DFT results

We ran r²SCAN on BaAgInGe2 (barium silver indium germanide) (I-4m2) and found that its volume-normalized absorption cross section of a small nanosphere in water (400–700 nm) is 13 μm²/μm³ and its volume-normalized absorption cross section of a small nanosphere in water (700–1350 nm) is 6.5 μm²/μm³.
When PdPtCuSn (I-4m2) is calculated with r²SCAN, the volume-normalized absorption cross section of a small nanosphere in water (400–700 nm) is 20 μm²/μm³ and the volume-normalized absorption cross section of a small nanosphere in water (700–1350 nm) is 6.4 μm²/μm³.
We ran r²SCAN on ScRhAs (scandium rhodium arsenide) (P-62m) and found that its volume-normalized absorption cross section of a small nanosphere in water (400–700 nm) is 11 μm²/μm³ and its volume-normalized absorption cross section of a small nanosphere in water (700–1350 nm) is 5.6 μm²/μm³.
We ran r²SCAN on Zr2MnPt intermetallic (P4/mmm) and found that its volume-normalized absorption cross section of a small nanosphere in water (400–700 nm) is 20 μm²/μm³ and its volume-normalized absorption cross section of a small nanosphere in water (700–1350 nm) is 4.4 μm²/μm³.
When Ba4InSn3 intermetallic (Pmm2) is calculated with r²SCAN, the volume-normalized absorption cross section of a small nanosphere in water (400–700 nm) is 14 μm²/μm³ and the volume-normalized absorption cross section of a small nanosphere in water (700–1350 nm) is 4.1 μm²/μm³.
We ran r²SCAN on SrLaMg2Ni (P4/mmm) and found that its volume-normalized absorption cross section of a small nanosphere in water (400–700 nm) is 21 μm²/μm³ and its volume-normalized absorption cross section of a small nanosphere in water (700–1350 nm) is 7.5 μm²/μm³.
We ran r²SCAN on Sr2Ni3ZnAs4 (strontium nickel zinc arsenide) (P-4m2) and found that its volume-normalized absorption cross section of a small nanosphere in water (400–700 nm) is 18 μm²/μm³ and its volume-normalized absorption cross section of a small nanosphere in water (700–1350 nm) is 11 μm²/μm³.
When MnPtGa intermetallic (P-6m2) is calculated with r²SCAN, the volume-normalized absorption cross section of a small nanosphere in water (400–700 nm) is 17 μm²/μm³ and the volume-normalized absorption cross section of a small nanosphere in water (700–1350 nm) is 7.3 μm²/μm³.
When Y4CoGa12 intermetallic (Im-3m) is calculated with r²SCAN, the volume-normalized absorption cross section of a small nanosphere in water (400–700 nm) is 10 μm²/μm³ and the volume-normalized absorption cross section of a small nanosphere in water (700–1350 nm) is 3.8 μm²/μm³.
When ErRhSi (erbium rhodium silicide) (Pnma) is calculated with r²SCAN, the volume-normalized absorption cross section of a small nanosphere in water (400–700 nm) is 15 μm²/μm³ and the volume-normalized absorption cross section of a small nanosphere in water (700–1350 nm) is 6.5 μm²/μm³.
When VIr4Ga3 intermetallic (I4/mmm) is calculated with r²SCAN, the volume-normalized absorption cross section of a small nanosphere in water (400–700 nm) is 9.7 μm²/μm³ and the volume-normalized absorption cross section of a small nanosphere in water (700–1350 nm) is 3.3 μm²/μm³.
We ran r²SCAN on Pt2CoAl intermetallic (I4/mmm) and found that its volume-normalized absorption cross section of a small nanosphere in water (400–700 nm) is 13 μm²/μm³ and its volume-normalized absorption cross section of a small nanosphere in water (700–1350 nm) is 4.9 μm²/μm³.
When La2Pt5B (lanthanum platinum boride) (I4mm) is calculated with r²SCAN, the volume-normalized absorption cross section of a small nanosphere in water (400–700 nm) is 16 μm²/μm³ and the volume-normalized absorption cross section of a small nanosphere in water (700–1350 nm) is 5.3 μm²/μm³.
We ran r²SCAN on ScNiRhSn intermetallic (F-43m) and found that its volume-normalized absorption cross section of a small nanosphere in water (400–700 nm) is 15 μm²/μm³ and its volume-normalized absorption cross section of a small nanosphere in water (700–1350 nm) is 8.1 μm²/μm³.
We ran r²SCAN on YCuIn intermetallic (Pmma) and found that its volume-normalized absorption cross section of a small nanosphere in water (400–700 nm) is 17 μm²/μm³ and its volume-normalized absorption cross section of a small nanosphere in water (700–1350 nm) is 5.4 μm²/μm³.
When SrMgAu2Si (strontium magnesium gold silicide) (I-4m2) is calculated with r²SCAN, the volume-normalized absorption cross section of a small nanosphere in water (400–700 nm) is 19 μm²/μm³ and the volume-normalized absorption cross section of a small nanosphere in water (700–1350 nm) is 6.2 μm²/μm³.
When Ca2NiCuP2 (calcium nickel copper phosphide) (P-6m2) is calculated with r²SCAN, the volume-normalized absorption cross section of a small nanosphere in water (400–700 nm) is 19 μm²/μm³ and the volume-normalized absorption cross section of a small nanosphere in water (700–1350 nm) is 10 μm²/μm³.
We ran r²SCAN+rVV10 on Ba4RhI4 (barium rhodium iodide) (C2/m) and found that its volume-normalized absorption cross section of a small nanosphere in water (400–700 nm) is 12 μm²/μm³ and its volume-normalized absorption cross section of a small nanosphere in water (700–1350 nm) is 3.2 μm²/μm³.
We ran r²SCAN on MgCu4Zn8 intermetallic (I4/m) and found that its volume-normalized absorption cross section of a small nanosphere in water (400–700 nm) is 10 μm²/μm³ and its volume-normalized absorption cross section of a small nanosphere in water (700–1350 nm) is 4.3 μm²/μm³.
When CaZnGe (calcium zinc germanide) (Pnma) is calculated with r²SCAN, the volume-normalized absorption cross section of a small nanosphere in water (400–700 nm) is 8.9 μm²/μm³ and the volume-normalized absorption cross section of a small nanosphere in water (700–1350 nm) is 1.9 μm²/μm³.
When Sc2Rh5B2As (P4/mbm) is calculated with r²SCAN, the volume-normalized absorption cross section of a small nanosphere in water (400–700 nm) is 12 μm²/μm³ and the volume-normalized absorption cross section of a small nanosphere in water (700–1350 nm) is 4.8 μm²/μm³.
We ran r²SCAN on Hf2AuC (hafnium gold carbide) (Cmcm) and found that its volume-normalized absorption cross section of a small nanosphere in water (400–700 nm) is 16 μm²/μm³ and its volume-normalized absorption cross section of a small nanosphere in water (700–1350 nm) is 6.8 μm²/μm³.
When Sc5Mg2Ir2Au (P4/mbm) is calculated with r²SCAN, the volume-normalized absorption cross section of a small nanosphere in water (400–700 nm) is 20 μm²/μm³ and the volume-normalized absorption cross section of a small nanosphere in water (700–1350 nm) is 5.0 μm²/μm³.
When Ti6Ge2Sb (P-62m) is calculated with r²SCAN, the volume-normalized absorption cross section of a small nanosphere in water (400–700 nm) is 15 μm²/μm³ and the volume-normalized absorption cross section of a small nanosphere in water (700–1350 nm) is 4.4 μm²/μm³.
When La3Fe2Si2N3 (I4/mmm) is calculated with r²SCAN, the volume-normalized absorption cross section of a small nanosphere in water (400–700 nm) is 14 μm²/μm³ and the volume-normalized absorption cross section of a small nanosphere in water (700–1350 nm) is 6.9 μm²/μm³.
When Sr4Zn2Ga (R-3m) is calculated with r²SCAN, the volume-normalized absorption cross section of a small nanosphere in water (400–700 nm) is 43 μm²/μm³ and the volume-normalized absorption cross section of a small nanosphere in water (700–1350 nm) is 5.6 μm²/μm³.
When Ca2Pd17 intermetallic (R-3m) is calculated with r²SCAN, the volume-normalized absorption cross section of a small nanosphere in water (400–700 nm) is 18 μm²/μm³ and the volume-normalized absorption cross section of a small nanosphere in water (700–1350 nm) is 4.2 μm²/μm³.
When Mg6In12Sn (R-3m) is calculated with r²SCAN, the volume-normalized absorption cross section of a small nanosphere in water (400–700 nm) is 5.8 μm²/μm³ and the volume-normalized absorption cross section of a small nanosphere in water (700–1350 nm) is 1.6 μm²/μm³.
When La2MgIr4Sb3 (lanthanum magnesium iridium antimonide) (P-4m2) is calculated with r²SCAN, the volume-normalized absorption cross section of a small nanosphere in water (400–700 nm) is 15 μm²/μm³ and the volume-normalized absorption cross section of a small nanosphere in water (700–1350 nm) is 6.6 μm²/μm³.
When YMgRh4 intermetallic (F-43m) is calculated with r²SCAN, the volume-normalized absorption cross section of a small nanosphere in water (400–700 nm) is 16 μm²/μm³ and the volume-normalized absorption cross section of a small nanosphere in water (700–1350 nm) is 3.0 μm²/μm³.
When CaLa5Ir4 intermetallic (C2/m) is calculated with r²SCAN, the volume-normalized absorption cross section of a small nanosphere in water (400–700 nm) is 13 μm²/μm³ and the volume-normalized absorption cross section of a small nanosphere in water (700–1350 nm) is 6.8 μm²/μm³.
We ran r²SCAN on Ca2Pt2Si3 (calcium platinum silicide) (Cmcm) and found that its volume-normalized absorption cross section of a small nanosphere in water (400–700 nm) is 13 μm²/μm³ and its volume-normalized absorption cross section of a small nanosphere in water (700–1350 nm) is 6.1 μm²/μm³.